zirconium(I) chloride (R-3m, rhombohedral)
functional: r²SCAN+rVV10
number of electrons in occupied 4d states per Zr atom: 2.8
DOS-weighted average of E − E_F over occupied Zr 4d states: -2.39 eV
number of electrons in occupied 3p states per Cl atom: 5.3
DOS-weighted average of E − E_F over occupied Cl 3p states: -6.30 eV

Sn5Pt3La2 (Cmc21, orthorhombic)
functional: DFT (r2SCAN)
number of electrons in occupied 5d states per La atom: 2.3
DOS-weighted average of E − E_F over occupied La 5d states: -3.23 eV
number of electrons in occupied 4f states per La atom: 0.2
DOS-weighted average of E − E_F over occupied La 4f states: -2.21 eV
number of electrons in occupied 5d states per Pt atom: 9.0
DOS-weighted average of E − E_F over occupied Pt 5d states: -4.03 eV

Ga2AuCuZr2 (P3m1, trigonal)
functional: DFT (r2SCAN)
number of electrons in occupied 4s states per Ga atom: 1.2
DOS-weighted average of E − E_F over occupied Ga 4s states: -6.98 eV
number of electrons in occupied 4p states per Ga atom: 2.6
DOS-weighted average of E − E_F over occupied Ga 4p states: -2.88 eV

SnInRh (F-43m, cubic)
functional: DFT (r2SCAN)
number of electrons in occupied 5s states per Sn atom: 1.3
DOS-weighted average of E − E_F over occupied Sn 5s states: -7.80 eV
number of electrons in occupied 5p states per Sn atom: 2.5
DOS-weighted average of E − E_F over occupied Sn 5p states: -3.42 eV

C5H12MnN2O9 (P-1, triclinic)
functional: r²SCAN+U+rVV10
number of electrons in occupied 2p states per N atom: 3.2
N 2p-band center vs. VBM (occupied states): -5.90 eV
number of electrons in occupied 1s states per H atom: 0.4
H 1s-band center vs. VBM (occupied states): -7.92 eV
number of electrons in occupied 3d states per Mn atom: 5.2
Mn 3d-band center vs. VBM (occupied states): -1.96 eV

Ir4RhCa2B4 (Fmmm, orthorhombic)
functional: DFT (r2SCAN)
number of electrons in occupied 4d states per Rh atom: 8.3
DOS-weighted average of E − E_F over occupied Rh 4d states: -2.82 eV
number of electrons in occupied 5d states per Ir atom: 8.0
DOS-weighted average of E − E_F over occupied Ir 5d states: -3.48 eV
number of electrons in occupied 2p states per B atom: 2.6
DOS-weighted average of E − E_F over occupied B 2p states: -4.28 eV

LaRuGa (Pnma)
functional: DFT (r2SCAN)
number of electrons in occupied 4s states per Ga atom: 1.1
DOS-weighted average of E − E_F over occupied Ga 4s states: -6.52 eV
number of electrons in occupied 4p states per Ga atom: 1.9
DOS-weighted average of E − E_F over occupied Ga 4p states: -2.65 eV

FePd5Pt6 (Cmmm)
functional: DFT (r2SCAN)
number of electrons in occupied 3d states per Fe atom: 6.3
DOS-weighted average of E − E_F over occupied Fe 3d states: -4.03 eV
number of electrons in occupied 4d states per Pd atom: 9.2
DOS-weighted average of E − E_F over occupied Pd 4d states: -2.90 eV
number of electrons in occupied 5d states per Pt atom: 9.0
DOS-weighted average of E − E_F over occupied Pt 5d states: -3.21 eV

Np3HgRb3S8 (C2/m, monoclinic)
functional: r²SCAN+rVV10
number of electrons in occupied 4p states per Rb atom: 6.0
DOS-weighted average of E − E_F over occupied Rb 4p states: -11.50 eV
number of electrons in occupied 5d states per Hg atom: 9.9
DOS-weighted average of E − E_F over occupied Hg 5d states: -7.01 eV
number of electrons in occupied 6d states per Np atom: 2.1
number of electrons in occupied 5f states per Np atom: 4.0

NaHAt (P-1, triclinic)
functional: r²SCAN+rVV10
number of electrons in occupied 1s states per H atom: 1.0
H 1s-band center vs. VBM (occupied states): -5.35 eV
number of electrons in occupied 6p states per At atom: 5.7
At 6p-band center vs. VBM (occupied states): -0.92 eV

SnLa5Se4 (I4/m, tetragonal)
functional: r²SCAN+rVV10
number of electrons in occupied 5d states per La atom: 2.1
number of electrons in occupied 4f states per La atom: 0.2
DOS-weighted average of E − E_F over occupied La 4f states: -2.17 eV
number of electrons in occupied 5s states per Sn atom: 1.3
DOS-weighted average of E − E_F over occupied Sn 5s states: -7.13 eV
number of electrons in occupied 5p states per Sn atom: 2.9

Cu2EuSrS2F2 (P4mm, tetragonal)
functional: DFT (r2SCAN)
number of electrons in occupied 5d states per Eu atom: 0.9
Eu 5d-band center vs. VBM (occupied states): -5.95 eV
number of electrons in occupied 4f states per Eu atom: 6.9
Eu 4f-band center vs. VBM (occupied states): -0.13 eV
number of electrons in occupied 3d states per Cu atom: 9.8
Cu 3d-band center vs. VBM (occupied states): -3.55 eV